First-principles data

When iron-site zinc (ZnFe) in C15 Fe2Yb in No. 227 (on 1 of 16 sublattice sites) is calculated with PBEsol+SOC (remark: 4f moments left out), the DOS within ~0.4 eV of EF is 1.095 states/eV per atom, the net μ_spin per cell is 24.17 μB, the largest atomic spin magnetic moment is 1.837 μB and the maximum absolute site-resolved orbital moment m_orb is 0.045 μB.
When palladium-site gold (AuPd) in Fe12Pd3Pt in No. 229 (on 1 of 6 sublattice sites) is calculated with DFT (r2SCAN), the DOS within ~0.4 eV of EF is 0.860 states/eV per atom, the spin polarization near EF is -71.24 %, the net μ_spin per cell is 71.95 μB and the largest atomic spin magnetic moment is 2.964 μB.
When Co2GeIr2O12Pb in No. 157 is calculated with DFT (LDA), the DOS within ~0.4 eV of EF is 0.692 states/eV per atom and the largest atomic spin magnetic moment is 0.001 μB.
When calcium-site lanthanum (LaCa) (next to 4 Au and 3 Pt) in AuCa2Pt in No. 38 (on 1 of 12 sublattice sites) is calculated with r²SCAN+SOC, the DOS within ~0.4 eV of EF is 0.418 states/eV per atom.
When Ag2CoY8 in No. 12 is calculated with WC, the DOS within ~0.4 eV of EF is 0.978 states/eV per atom.
When antimony-site tin (SnSb) in CaPt5Sb in No. 2 (on 1 of 6 sublattice sites) is calculated with OFR2 (remark: doubtful: the cells may differ in a second way, such as a distortion that only some of them made, so their differences needn't come from the stated change), the DOS within ~0.4 eV of EF is 0.626 states/eV per atom.
When CCr3N5Ti3 in No. 156 is calculated with hybrid DFT (HSE06) (remark: not the ground state), the DOS within ~0.4 eV of EF is 0.158 states/eV per atom, the spin polarization near EF is -11.65 % and the largest atomic spin magnetic moment is 2.657 μB.
We ran HSE03 on Co2CuY5 in No. 69 and found that its DOS within ~0.4 eV of EF is 0.823 states/eV per atom.
When a neutral cobalt monovacancy (VCo) (site 2 of 2) in Co3CsO6 in No. 12 (cell size N_atoms = 30) is calculated with DFT (LDA), the DOS within ~0.4 eV of EF is 0.820 states/eV per atom.
When magnesium-site antimony (Sb_Mg) in Mg2O4V in No. 227 (on 1 of 8 sublattice sites) is calculated with DFT (r2SCAN), the DOS within ~0.4 eV of EF is 0.248 states/eV per atom, the spin polarization near EF is 79.03 %, the net μ_spin per cell is 5.046 μB and the largest atomic spin magnetic moment is 1.431 μB.
When nickel-site copper (CuNi) in NiZr3 in No. 63 (on 1 of 6 sublattice sites) is calculated with DFT (LDA), the DOS within ~0.4 eV of EF is 1.117 states/eV per atom.
We ran hybrid DFT (HSE06) on a neutral rhodium monovacancy (VRh) (site 1 of 2) in PtRh2 in No. 62 (cell size N_atoms = 24) and found that its DOS within ~0.4 eV of EF is 1.028 states/eV per atom.